formula & symmetry & method & centroid of the r2SCAN+U phonon DOS [cm-1] & r2SCAN+U ZPE [meV per atom] & highest lattice vibrational frequency from r2SCAN with a Hubbard U correction [cm-1] & r2SCAN+U lattice heat capacity per unit volume at 298 K in the harmonic approximation [MJ/(m³·K)] \\
\hline
AgCu2(O2)(SO4)2 & P-1, No. 2 & r2SCAN+U, harmonic & 450 & 83.6 & 1238 & 2.318 \\